First-principles data

SiC glass (atomic ratio Si:C = 73:27, 2.174 g/cc); r2SCAN+rVV10 (remark: a learned potential made the glass); Young modulus: 116.129 GPa; mean bond length: 2.148 Å; formation energy: 0.359 eV per atom; p: -5.925 GPa
Si₀.₇₃N₀.₂₇:H glass (11 at.% H, 2.355 g/cc); r2SCAN+rVV10 (remark: a learned potential made the glass); Young modulus: 122.260 GPa; average coordination number: 3.715; mean bond length: 2.094 Å; formation energy: -0.261 eV per atom; p: -1.225 GPa
Si₀.₀₆₇C₀.₉₃₃:H glass (11 at.% H, 2.085 g/cc); r2SCAN+rVV10 (remark: a learned potential made the glass); Young modulus: 196.344 GPa; average coordination number: 3.194; mean bond length: 1.516 Å; formation energy: 0.463 eV per atom; p: 0.956 GPa
SiBCN glass (atomic ratio Si:B:C:N = 20:61:14:5, 2.102 g/cc); r2SCAN+rVV10 (remark: a learned potential made the glass); Young modulus: 175.536 GPa; average coordination number: 4.500; mean bond length: 1.829 Å; formation energy: 0.252 eV per atom; p: -5.410 GPa
amorphous C77Si17N6 at 2.705 g/cm³; r2SCAN+rVV10 (remark: a learned potential made the glass); Young modulus: 315.739 GPa; average coordination number: 3.455; mean bond length: 1.630 Å; formation energy: 0.417 eV per atom; p: 3.069 GPa
SiC glass (atomic ratio Si:C = 42:58, 2.582 g/cc); r2SCAN+rVV10 (remark: a learned potential made the glass); Young modulus: 246.423 GPa; mean bond length: 1.873 Å; formation energy: 0.366 eV per atom; p: -8.412 GPa
SiBC glass (atomic ratio Si:B:C = 7:26:67, 3.052 g/cc); r2SCAN+rVV10 (remark: a learned potential made the glass); Young modulus: 502.235 GPa; average coordination number: 4.063; mean bond length: 1.640 Å; formation energy: 0.496 eV per atom; p: 14.140 GPa
amorphous B66N25Si9 at 2.382 g/cm³; r2SCAN+rVV10 (remark: a learned potential made the glass); Young modulus: 236.011 GPa; average coordination number: 4.263; mean bond length: 1.712 Å; formation energy: -0.262 eV per atom; p: -0.778 GPa
Si₀.₁₅₁C₀.₈₄₉:H glass (14 at.% H, 2.051 g/cc); r2SCAN+rVV10 (remark: a learned potential made the glass); Young modulus: 163.209 GPa; average coordination number: 3.293; mean bond length: 1.605 Å; formation energy: 0.379 eV per atom; p: 0.632 GPa
SiN glass (atomic ratio Si:N = 93:7, 2.479 g/cc); r2SCAN+rVV10 (remark: a learned potential made the glass); Young modulus: 128.141 GPa; average coordination number: 3.934; mean bond length: 2.280 Å; formation energy: 0.147 eV per atom; p: 2.526 GPa
Si₀.₅₇₅N₀.₄₂₅:H glass (27 at.% H, 2.262 g/cc); r2SCAN+rVV10 (remark: a learned potential made the glass); Young modulus: 113.485 GPa; mean bond length: 1.881 Å; formation energy: -0.534 eV per atom; p: -0.465 GPa
amorphous Si45H28N27 at 1.981 g/cm³; r2SCAN+rVV10 (remark: a learned potential made the glass); Young modulus: 80.371 GPa; average coordination number: 3.578; mean bond length: 1.963 Å; formation energy: -0.409 eV per atom; p: -1.764 GPa